{"compound": "Pr2S2Te", "space_group": "I4/mmm", "method": "LDA", "largest single-site spin moment (m_max) [Bohr magnetons]": 2.018}